Simulation summary

Au3Cu (space group Pm-3m, #221) by r2SCAN+SOC + Boltzmann transport (remark: the same calculation in r2SCAN missed its lab check) -> intrinsic (phonon-limited) resistivity ρ at 295 K 6.13 μΩ cm, intrinsic (phonon-limited) resistivity ρ at 373 K 7.76 μΩ cm, intrinsic (phonon-limited) resistivity ρ at 673 K 13.7 μΩ cm
half-Heusler NiSbZn by r2SCAN + Boltzmann transport with electron-phonon scattering (remark: this method missed its lab check) -> intrinsic (phonon-limited) resistivity ρ at 295 K 7.70 μΩ cm, λ_mfp at 295 K, from ρλ/ρ_e-ph 12.8 nm
IrLi (space group P-6m2, #187) by PBEsol + Boltzmann transport with electron-phonon scattering (remark: the same calculation in r2SCAN missed its lab check) -> ρ_ph along the a axis at 295 K 5.82 μΩ cm, electron-phonon resistivity at 295 K along [001] 1470 μΩ cm, phonon-limited electrical resistivity at 295 K from the direction-averaged conductivity 8.71 μΩ cm, λ_mfp at 295 K, from ρλ/ρ_e-ph 8.08 nm
δ-Ni3Sb, with lattice parameters ordered a < b by RPBE + Boltzmann transport (remark: the same calculation in r2SCAN missed its lab check) -> ρ_ph along the a axis at 295 K 10.8 μΩ cm, b-axis phonon-limited resistivity at 295 K 19.9 μΩ cm, electron-phonon resistivity at 295 K along [001] 14.6 μΩ cm, ρ_ph,avg at 295 K (average over directions) 14.2 μΩ cm